Simulation summary

## HfMnRh2 in P4/mmm
r²SCAN results
shear modulus: 82.1 GPa
E-modulus: 215 GPa
Poisson ratio (ν): 0.31
mass density: 11.7 g/cm^3
bulk modulus: 188 GPa
universal anisotropy index A^U: 0.57

## Mn₃Pd₅Sn₂ in R3̄m
r²SCAN results
electronic DOS at the Fermi energy: 0.41 per eV per atom

## K3FeSe3 in P21/c
r2SCAN+rVV10 results
me* at 7° from the (100) plane normal: 26 mₑ

## SrMg₃Si₃ in Cmcm
r²SCAN results
shear modulus: 45.6 GPa
E-modulus: 108 GPa
Poisson ratio (ν): 0.18
mass density: 2.64 g/cm^3
bulk modulus: 57.0 GPa
universal anisotropy index A^U: 0.05

## PaOBrCl in R3m
r2SCAN+rVV10 results
absorption cross section per unit volume of a small sphere in water from 400 to 700 nm: 0.42 μm²/μm³
absorption cross section per unit volume of a small sphere in water from 700 to 1350 nm: 11 μm²/μm³

## RbNaMoF6 in P-31c
r2SCAN+U results
spin splitting between the valence band edges: 3.07 eV
energy of the other spin channel's band edge above the conduction band minimum: 1.08 eV

## ScGaS3 in Pnma
r²SCAN results
b-axis hole effective mass: 0.57 mₑ
m*h,a: 3.5 mₑ
mh* along c: 5.2 mₑ

## Sc5MnRh6 in Immm
r²SCAN results
μ0M: 0.28 T
spin polarization at the Fermi level: 19 %

## Mg₃Zn₂Ga in Cmmm
r²SCAN results
plasma energy ħω_p: 8.68 eV
Fermi velocity vF (rms): 12.9 ×10⁵ m/s
ρ0λ product: 8.76 ×10⁻¹⁶ Ω m²
minimum plasma frequency: 8.39 eV
maximum plasma frequency: 9.17 eV
resistivity–mean free path product along the best axis: 7.95 ×10⁻¹⁶ Ω m²

## α-PbO2-type tin dioxide in Pbcn
r2SCAN shifted to the HSE06 gap results
direct absorption edge (α = 1 μm⁻¹): 3.28 eV
calculated onset–gap separation (E_onset − E_gap): 0.14 eV
direct absorption edge (α = 10 μm⁻¹): 5.01 eV
direct optical absorption coefficient α at λ = 589 nm: 0.00 per μm
ideal solar cell efficiency for a 0.5 μm thick absorber with direct absorption only: 2.3 %

## Pd₄Cu₃Ga₂ in P3̄m1
r²SCAN results
electric field gradient Vzz at Ga: 2.42 ×10²¹ V/m²
asymmetry parameter of the electric field gradient at Ga: 0.00
absolute value of eQV_zz/h at the gallium nucleus: 10.0 MHz
highest zero-field quadrupole resonance frequency of the Ga nuclei: 5.00 MHz

## Zr₂CN in R3̄m
r²SCAN results
absorption cross section per unit volume of a small sphere in water from 400 to 700 nm: 23 μm²/μm³
absorption cross section per unit volume of a small sphere in water from 700 to 1350 nm: 12 μm²/μm³

## LuCoGe₂ in Cmcm
r²SCAN results
electric field gradient Vzz at Lu: 9.85 ×10²¹ V/m²
asymmetry parameter of the electric field gradient at Lu: 0.15
absolute value of eQV_zz/h at the lutetium nucleus: 831 MHz
highest zero-field quadrupole resonance frequency of the Lu nuclei: 178 MHz
electric field gradient Vzz at Co: 0.30 ×10²¹ V/m²
asymmetry parameter of the electric field gradient at Co: 0.08

## IrGe in P63/mmc
r²SCAN results
⟨V_Bader⟩(Ir): 19.1 Å^3
⟨V_Bader⟩(Ge): 13.2 Å^3

## Nb₄MoSi₃ in I4/mcm
r²SCAN results
compression modulus: 214 GPa

## Pt₂Ag₂Au₃ in C2/m
r²SCAN results
Pt-5d N(EF) per eV per Pt atom: 0.56
Ag-4d N(EF) per eV per Ag atom: 0.067
Au-5d N(EF) per eV per Au atom: 0.086